Relaxed structures from a DFT study of Al on In's site at the In core of the 90° Shockley partial in InP (F-43m)

They can include metastable forms and reference structures, such as a clean host or a free molecule. Learned potentials proposed many of the starting structures, and made any amorphous part.

The defect in the dipole's cell (AlIn287P288, charge -2), relaxed in r2SCAN:
576
Lattice="20.4103 -20.5032 0.021 22.9027 20.5032 -0.0398 0 0 16.707" pbc="T T T"
P 21.244 -17.518 0.044
In 23.635 -16.654 0.032
P 16.284 -14.088 0.033
P 23.521 -14.094 0.016
In 18.702 -13.239 0.025
P 11.414 -10.665 0.036
P 18.675 -10.675 0.014
In 13.839 -9.801 0.013
In 21.09 -9.823 0.005
In 8.949 -6.368 0.028
In 16.328 -6.396 0.001
In 30.711 -6.433 -0.005
P 37.69 -3.921 0.012
P 8.857 -3.813 0.029
In 3.973 -2.984 0.036
P 39.776 -0.449 0.001
P 36.894 2.937 0.033
In 39.304 3.851 0.013
P 24.597 6.423 -0.017
P 31.885 6.355 0.025
P 17.443 6.452 -0.013
In 19.833 7.295 -0.015
In 27.021 7.265 -0.012
In 34.309 7.25 0.009
P 19.837 9.844 -0.003
P 27.051 9.828 -0.006
In 15.03 10.621 0.008
In 22.237 10.694 -0.007
In 29.473 10.683 0.006
P 22.185 13.247 0.003
P 29.439 13.247 -0.005
In 17.386 14.038 -0.004
In 24.59 14.1 -0.003
P 24.467 16.654 0.001
In 19.639 17.496 0.001
P 3.587 -0.443 0.111
In 1.177 0.434 0.081
In 8.222 0.445 0.051
In 31.886 3.768 0.064
P 15 13.169 0.052
In 33.202 -3.083 0.221
In 14.545 0.601 0.198
P 33.945 -0.615 0.837
In 12.044 0.64 1.444
P 35.971 -0.616 1.812
P 12.753 -3.718 1.94
P 29.995 -0.498 1.916
P 11.364 3.104 1.883
In 12.67 -6.297 2.042
P 27.217 -3.87 2.041
In 29.617 -3.042 2.041
P 22.933 -0.426 2.039
In 25.377 0.444 1.957
P 25.704 2.992 2.039
In 28.167 3.815 2.04
In 6.802 3.895 2.021
In 13.76 3.947 2.014
In 9.085 7.24 2.003
P 17.637 -17.507 2.134
In 20.044 -16.65 2.129
P 19.916 -14.094 2.112
P 27.091 -14.064 2.067
In 15.026 -13.272 2.12
In 22.321 -13.242 2.101
P 15.032 -10.688 2.108
P 22.285 -10.684 2.091
P 29.457 -10.717 2.054
In 31.861 -9.912 2.068
In 10.214 -9.763 2.129
In 17.459 -9.827 2.104
In 24.685 -9.823 2.083
P 31.843 -7.378 2.065
P 17.511 -7.258 2.103
P 24.716 -7.268 2.074
P 10.23 -7.175 2.116
In 19.937 -6.405 2.088
In 27.12 -6.428 2.064
P 5.234 -3.817 2.133
P 20.088 -3.844 2.087
In 36.51 -3.126 2.116
In 22.513 -2.966 2.058
In 15.277 -2.928 2.06
P 15.902 -0.442 2.116
In 18.272 0.431 2.099
In 40.857 0.443 2.113
P 4.435 2.979 2.081
P 18.501 2.988 2.072
In 35.545 3.706 2.1
In 20.895 3.862 2.073
P 35.504 6.314 2.087
P 21.002 6.42 2.078
P 28.243 6.388 2.067
P 13.843 6.476 2.068
In 30.678 7.24 2.114
In 16.246 7.269 2.076
In 23.407 7.281 2.078
P 16.243 9.81 2.093
P 23.436 9.84 2.086
P 30.704 9.823 2.094
In 18.63 10.678 2.089
In 25.848 10.696 2.087
P 18.575 13.228 2.103
P 25.814 13.257 2.091
In 20.964 14.091 2.091
In 28.231 14.125 2.093
P 20.832 16.644 2.097
In 23.22 17.509 2.083
P 22.859 20.058 2.092
In 34.226 -6.55 2.189
In 7.654 -2.908 2.153
In 4.819 0.432 2.17
P 33.023 2.88 2.21
P 34.164 -4.019 2.341
P 7.272 -0.364 2.263
In 32.311 0.401 2.519
P 12.305 -0.391 3.838
In 28.814 0.416 3.979
In 28.256 -9.899 4.148
P 28.241 -7.356 4.149
P 30.624 -4.093 4.108
P 23.667 -3.85 4.144
In 26.074 -2.992 4.123
In 11.639 -2.864 4.09
P 26.423 -0.445 4.095
P 39.565 -0.437 4.119
In 37.07 0.407 4.12
P 14.895 2.979 4.096
P 7.887 3.099 4.147
In 17.29 3.838 4.144
In 10.277 3.93 4.07
In 24.508 3.851 4.139
P 10.263 6.471 4.111
P 21.248 -17.52 4.21
In 23.65 -16.666 4.193
P 16.273 -14.108 4.204
P 23.511 -14.112 4.187
In 18.691 -13.254 4.197
In 25.905 -13.259 4.172
P 11.419 -10.68 4.208
P 18.672 -10.69 4.188
P 25.852 -10.708 4.168
In 13.831 -9.771 4.188
In 21.085 -9.836 4.179
P 21.131 -7.276 4.171
P 13.858 -7.183 4.163
In 30.654 -6.611 4.158
In 16.308 -6.365 4.189
In 23.536 -6.406 4.159
In 9.031 -6.237 4.208
P 37.666 -3.878 4.244
P 16.427 -3.801 4.192
P 9.069 -3.629 4.213
In 3.937 -2.991 4.208
In 18.894 -2.963 4.172
P 3.547 -0.447 4.199
P 19.354 -0.431 4.227
In 1.135 0.427 4.201
In 14.704 0.405 4.186
In 21.786 0.438 4.162
P 29.35 2.938 4.15
P 22.083 2.99 4.153
P 36.848 2.965 4.176
In 39.283 3.829 4.168
P 17.404 6.396 4.167
P 24.618 6.415 4.156
P 31.873 6.362 4.224
In 34.31 7.23 4.182
In 12.658 7.285 4.157
In 19.798 7.264 4.166
In 27.042 7.271 4.159
P 12.643 9.819 4.157
P 19.818 9.821 4.178
P 27.082 9.842 4.167
In 15.052 10.615 4.192
In 22.217 10.684 4.173
In 29.505 10.726 4.18
P 15.021 13.145 4.236
P 22.166 13.24 4.182
P 29.512 13.31 4.173
In 17.378 14.074 4.197
In 24.57 14.094 4.175
P 24.437 16.649 4.175
In 19.613 17.525 4.173
In 31.845 3.781 4.288
In 32.919 -3.148 4.409
In 8.373 0.583 4.403
P 32.199 -0.658 4.925
In 10.853 0.594 5.669
P 30.16 -0.672 5.857
P 29.447 -10.698 6.248
P 24.692 -7.287 6.249
In 27.098 -6.47 6.239
P 27.156 -3.917 6.219
P 20.098 -3.85 6.248
In 29.555 -3.163 6.181
In 22.523 -2.979 6.243
P 36.053 -0.453 6.25
P 22.945 -0.44 6.246
In 25.358 0.448 6.226
In 40.781 0.423 6.234
P 11.431 3.047 6.159
P 18.468 2.984 6.239
P 25.69 2.995 6.237
In 20.879 3.844 6.234
In 28.14 3.836 6.227
In 13.821 3.862 6.216
P 13.839 6.417 6.23
P 20.996 6.405 6.248
In 9.07 7.263 6.212
In 23.404 7.265 6.243
P 22.837 20.075 6.238
P 17.603 -17.518 6.3
In 20.019 -16.671 6.293
P 19.9 -14.11 6.287
P 27.085 -14.074 6.275
In 22.308 -13.261 6.276
In 15.065 -13.233 6.296
P 15.049 -10.66 6.273
P 22.271 -10.701 6.269
In 31.852 -9.889 6.269
In 10.219 -9.774 6.298
In 17.474 -9.82 6.276
In 24.67 -9.84 6.253
P 31.831 -7.359 6.272
P 17.524 -7.257 6.262
P 10.231 -7.182 6.292
In 34.223 -6.529 6.333
In 19.948 -6.406 6.26
In 12.667 -6.293 6.272
P 5.205 -3.85 6.283
P 12.737 -3.705 6.271
In 36.442 -2.988 6.318
In 7.614 -2.926 6.28
In 15.243 -2.907 6.301
P 7 -0.438 6.33
In 4.633 0.42 6.319
In 18.111 0.437 6.299
P 4.393 2.978 6.276
In 35.631 3.821 6.306
In 6.765 3.881 6.263
P 28.238 6.402 6.254
P 35.553 6.395 6.272
In 16.231 7.259 6.26
In 30.672 7.256 6.305
P 16.238 9.805 6.286
P 23.432 9.825 6.255
P 30.702 9.834 6.276
In 18.623 10.683 6.267
In 25.845 10.677 6.255
P 18.568 13.234 6.287
P 25.802 13.237 6.256
In 20.954 14.109 6.265
In 28.216 14.1 6.254
P 20.816 16.664 6.267
In 23.206 17.526 6.258
P 34.146 -4.009 6.42
P 15.648 -0.368 6.413
P 33.193 2.967 6.362
In 33.629 0.452 6.694
P 10.583 -0.43 8.043
In 29.174 0.395 8.14
P 26.651 -0.448 8.226
In 25.89 -13.218 8.347
P 25.856 -10.674 8.345
In 28.26 -9.856 8.335
P 28.259 -7.314 8.336
P 13.888 -7.225 8.339
In 23.542 -6.405 8.344
P 30.656 -3.967 8.314
P 16.478 -3.839 8.345
P 23.686 -3.844 8.332
In 18.924 -2.983 8.344
In 26.101 -2.972 8.317
In 11.271 -2.9 8.27
P 19.356 -0.448 8.335
In 21.763 0.441 8.315
P 7.94 2.978 8.331
P 22.061 2.992 8.329
P 29.408 2.95 8.283
P 14.995 3.11 8.332
In 10.298 3.893 8.278
In 17.37 3.908 8.339
In 24.487 3.857 8.324
P 10.261 6.438 8.297
P 24.6 6.415 8.337
P 17.441 6.45 8.347
In 12.66 7.255 8.317
In 19.83 7.296 8.338
In 27.026 7.255 8.345
P 12.65 9.793 8.324
P 19.836 9.845 8.35
P 27.054 9.82 8.349
In 22.234 10.7 8.342
P 22.178 13.254 8.347
In 24.582 14.105 8.343
P 24.456 16.66 8.337
P 21.222 -17.526 8.385
In 23.615 -16.667 8.379
P 16.278 -14.103 8.386
P 23.508 -14.109 8.366
In 18.694 -13.249 8.38
P 11.418 -10.678 8.392
P 18.672 -10.683 8.368
In 13.839 -9.8 8.368
In 21.086 -9.831 8.36
P 21.131 -7.268 8.353
In 30.657 -6.498 8.352
In 8.951 -6.368 8.383
In 16.329 -6.394 8.355
P 37.631 -3.853 8.409
P 8.855 -3.812 8.384
In 3.963 -2.982 8.379
P 3.551 -0.443 8.441
P 39.673 -0.434 8.351
In 37.195 0.343 8.435
In 1.124 0.421 8.382
In 8.192 0.403 8.4
P 36.868 2.929 8.376
In 31.894 3.761 8.441
In 39.274 3.829 8.364
P 31.889 6.35 8.388
In 34.319 7.23 8.377
In 15.039 10.654 8.371
In 29.475 10.678 8.367
P 14.988 13.195 8.421
P 29.441 13.243 8.351
In 17.355 14.106 8.367
In 19.592 17.524 8.356
In 33.005 -3.064 8.494
In 14.537 0.598 8.551
P 33.663 -0.705 8.877
In 12.055 0.605 9.836
P 12.748 -3.708 10.297
P 29.985 -0.513 10.349
In 25.403 0.431 10.314
P 27.089 -14.061 10.421
P 22.283 -10.692 10.446
P 29.456 -10.685 10.42
In 31.867 -9.887 10.428
In 24.682 -9.83 10.44
P 31.855 -7.356 10.422
P 24.708 -7.277 10.433
In 19.94 -6.405 10.442
In 27.112 -6.44 10.427
In 12.668 -6.291 10.396
P 27.199 -3.885 10.413
P 20.094 -3.843 10.442
In 22.521 -2.968 10.418
In 29.595 -3.047 10.409
In 15.276 -2.925 10.414
P 22.948 -0.428 10.393
In 40.867 0.431 10.429
P 4.4 2.975 10.442
P 11.419 3.046 10.389
P 18.491 2.989 10.433
P 25.713 2.983 10.394
In 28.18 3.801 10.397
In 6.76 3.897 10.391
In 13.782 3.947 10.4
In 20.888 3.859 10.425
P 21.001 6.417 10.427
P 28.249 6.377 10.423
P 13.844 6.479 10.425
In 9.073 7.28 10.38
In 16.246 7.279 10.434
In 23.405 7.281 10.426
P 23.434 9.84 10.433
In 18.629 10.69 10.437
In 25.846 10.697 10.435
P 18.572 13.238 10.441
P 25.81 13.259 10.436
In 20.96 14.1 10.435
In 28.226 14.126 10.442
P 20.831 16.649 10.428
In 23.217 17.512 10.424
P 22.873 20.059 10.425
P 17.628 -17.514 10.484
In 20.033 -16.66 10.479
P 19.916 -14.1 10.464
In 15.025 -13.28 10.476
In 22.32 -13.25 10.456
P 15.035 -10.691 10.46
In 10.216 -9.769 10.482
In 17.46 -9.828 10.457
P 17.513 -7.258 10.456
P 10.23 -7.177 10.47
In 34.22 -6.441 10.542
P 5.225 -3.817 10.479
In 7.647 -2.915 10.511
In 36.482 -2.879 10.503
P 15.9 -0.438 10.47
P 36.03 -0.398 10.545
In 4.797 0.429 10.506
In 18.272 0.431 10.451
In 35.579 3.656 10.491
P 35.515 6.286 10.452
In 30.688 7.223 10.482
P 16.243 9.821 10.452
P 30.707 9.812 10.455
P 34.15 -3.914 10.624
P 7.252 -0.375 10.623
P 33.056 2.836 10.561
In 32.398 0.313 10.778
P 12.309 -0.394 12.235
In 28.817 0.419 12.375
In 37.412 0.413 12.442
P 23.515 -14.11 12.544
In 25.908 -13.254 12.529
P 18.681 -10.678 12.541
P 25.859 -10.703 12.526
In 28.262 -9.889 12.521
In 13.831 -9.773 12.537
In 21.093 -9.828 12.533
P 21.135 -7.27 12.527
P 28.253 -7.347 12.514
P 13.858 -7.185 12.513
In 30.663 -6.588 12.511
In 16.307 -6.366 12.54
In 23.54 -6.403 12.518
P 30.648 -4.071 12.474
P 37.7 -3.868 12.539
P 16.427 -3.801 12.543
P 23.674 -3.848 12.51
In 18.894 -2.964 12.522
In 26.083 -2.992 12.499
In 11.637 -2.865 12.456
P 26.426 -0.445 12.473
In 1.15 0.431 12.539
In 14.714 0.404 12.548
In 21.785 0.439 12.507
P 29.361 2.938 12.516
P 14.893 2.978 12.488
P 22.084 2.991 12.501
P 7.877 3.109 12.504
In 17.288 3.837 12.515
In 10.266 3.943 12.505
In 24.508 3.853 12.484
In 39.309 3.855 12.534
P 17.405 6.395 12.52
P 24.617 6.418 12.505
P 10.266 6.482 12.47
In 34.316 7.221 12.529
In 12.661 7.298 12.513
In 19.8 7.262 12.514
In 27.04 7.275 12.504
P 12.647 9.833 12.513
P 19.821 9.817 12.52
P 27.08 9.847 12.516
In 15.048 10.652 12.54
In 22.218 10.684 12.521
In 29.504 10.729 12.531
P 22.169 13.239 12.523
P 29.509 13.313 12.523
In 17.388 14.095 12.535
In 24.571 14.096 12.522
P 24.439 16.65 12.518
In 19.656 17.521 12.532
P 21.246 -17.518 12.569
In 23.649 -16.666 12.565
P 16.297 -14.085 12.559
In 18.71 -13.238 12.55
P 11.419 -10.687 12.562
In 9.029 -6.235 12.561
P 9.065 -3.626 12.571
In 3.939 -2.989 12.558
P 3.56 -0.444 12.553
P 19.355 -0.432 12.576
P 39.833 -0.435 12.577
P 36.912 2.965 12.578
In 31.881 3.718 12.642
P 31.888 6.32 12.586
P 15.021 13.188 12.575
In 32.95 -3.109 12.731
In 8.37 0.595 12.75
P 32.285 -0.622 13.364
In 10.845 0.631 14.04
P 30.216 -0.635 14.246
In 29.609 -3.121 14.547
P 36.244 -0.465 14.539
P 19.918 -14.093 14.644
P 27.091 -14.066 14.632
In 15.074 -13.224 14.643
In 22.323 -13.245 14.633
P 15.052 -10.653 14.625
P 22.284 -10.686 14.624
P 29.464 -10.709 14.614
In 31.86 -9.872 14.627
In 10.217 -9.771 14.645
In 17.477 -9.815 14.627
In 24.683 -9.826 14.609
P 17.524 -7.254 14.615
P 24.711 -7.272 14.607
P 31.853 -7.335 14.625
P 10.229 -7.181 14.644
In 19.947 -6.403 14.613
In 27.118 -6.448 14.6
In 12.668 -6.301 14.625
P 27.206 -3.896 14.589
P 5.208 -3.839 14.637
P 20.093 -3.848 14.602
P 12.741 -3.716 14.627
In 22.516 -2.975 14.597
In 36.532 -3.013 14.626
In 7.617 -2.908 14.641
P 22.926 -0.436 14.6
In 25.33 0.461 14.573
In 40.966 0.453 14.644
P 4.419 2.986 14.644
P 18.481 2.98 14.595
P 25.687 3.005 14.587
In 20.888 3.847 14.585
In 6.797 3.889 14.641
In 13.779 3.86 14.593
In 28.135 3.856 14.568
P 13.838 6.414 14.581
P 20.998 6.408 14.599
P 28.233 6.418 14.603
P 35.56 6.409 14.632
In 9.087 7.242 14.591
In 16.229 7.259 14.608
In 23.405 7.27 14.592
In 30.674 7.252 14.641
P 16.237 9.806 14.625
P 23.432 9.83 14.606
P 30.702 9.832 14.624
In 18.629 10.668 14.611
In 25.845 10.683 14.605
P 18.586 13.215 14.614
P 25.803 13.244 14.608
In 20.972 14.091 14.62
In 28.217 14.109 14.605
P 20.853 16.642 14.622
In 23.237 17.516 14.62
P 22.966 20.072 14.635
P 17.635 -17.506 14.672
In 20.042 -16.652 14.659
In 34.243 -6.497 14.685
In 15.245 -2.911 14.654
P 7.013 -0.414 14.698
In 4.639 0.425 14.678
In 18.116 0.435 14.652
P 11.359 3.096 14.654
In 35.675 3.842 14.652
P 34.201 -3.956 14.763
P 15.656 -0.374 14.771
P 33.248 2.923 14.751
In 33.911 0.43 15.065
P 10.587 -0.448 16.386
In 29.115 0.433 16.455
In 11.276 -2.912 16.624
P 26.619 -0.431 16.574
In 37.372 0.391 16.617
P 29.395 2.975 16.629
Al 10.291 3.9 16.632
P 10.26 6.291 16.648
In 25.903 -13.199 16.703
P 25.878 -10.651 16.7
In 28.286 -9.826 16.689
P 21.134 -7.261 16.706
P 28.309 -7.273 16.69
P 13.889 -7.228 16.692
In 23.545 -6.398 16.695
P 30.791 -3.871 16.675
P 16.477 -3.842 16.699
P 23.688 -3.837 16.683
In 18.919 -2.984 16.697
In 26.099 -2.961 16.661
P 19.352 -0.45 16.691
In 21.752 0.448 16.669
P 8.084 3.042 16.683
P 22.064 2.997 16.682
P 15.007 3.11 16.678
In 17.379 3.91 16.688
In 24.486 3.867 16.673
In 12.635 7.214 16.666
P 12.638 9.76 16.674
